Crystal, System, Functional, Remark, Result
shorted capacitor of wurtzite Al0.67Sc0.33N (0001) on Pt(111) and under Nb-ended NbN(111), "8 cation planes thick, ordered alloy with zigzag chains of the rarer cation, fcc Pt and rock-salt NbN strained to fit the film, abrupt single-domain model, polarized away from the top interface, planes counted from the interface that the polarization points away from", r2SCAN+rVV10, not checked against measurements; the top electrode is strained by up to 5.0%, average atoms-in-molecules (AIM) charge per cation in cation layer 7 2.23 e; average atoms-in-molecules (AIM) charge per cation in cation layer 8 2.18 e
(0001)-oriented wurtzite Zn₀.₆₇Mg₀.₃₃O between short-circuited titanium-terminated TiC(111) electrodes, "8 cation planes, ordered alloy, rarer cation in zigzag chains, TiC (rock salt) strained to fit, one domain, plane index increasing along P from the interface it points away from", r2SCAN+rVV10, not checked against measurements; the electrode is strained by up to 6.1%; an interface reacted, average atoms-in-molecules (AIM) charge per cation in cation layer 7 0.99 e; average atoms-in-molecules (AIM) charge per cation in cation layer 8 0.69 e
tetragonal (P4mm) PbTiO₃(001) sandwiched between short-circuited Fe(001) electrodes, "17 cation planes, PbO-terminated, bcc Fe electrodes strained to the film, abrupt single-domain model, planes numbered from the interface P points away from", r2SCAN+rVV10, not checked against measurements, average atoms-in-molecules (AIM) charge per cation in cation layer 7 1.43 e; average atoms-in-molecules (AIM) charge per cation in cation layer 8 2.30 e; average atoms-in-molecules (AIM) charge per cation in cation layer 9 1.43 e; average atoms-in-molecules (AIM) charge per cation in cation layer 10 2.30 e; average atoms-in-molecules (AIM) charge per cation in cation layer 11 1.43 e; average atoms-in-molecules (AIM) charge per cation in cation layer 12 2.30 e
short-circuited TiN(111)/Hf₀.₅Zr₀.₅O₂(001)/TiN(111) capacitor with a polar Pca2_1 film and Ti-terminated electrodes, "8 cation planes thick, ordered alloy, rock-salt TiN strained to fit the film, abrupt single-domain model, polarization counted from cubic fluorite, with Sc in place of all the outermost cations and 1/2 O removed for each outermost cation at its top interface, polarized away from the top interface, planes counted from the interface that the polarization points away from", r2SCAN+rVV10, not checked against measurements; the film became distorted at an interface, average atoms-in-molecules (AIM) charge per cation in cation layer 7 2.55 e; average atoms-in-molecules (AIM) charge per cation in cation layer 8 2.00 e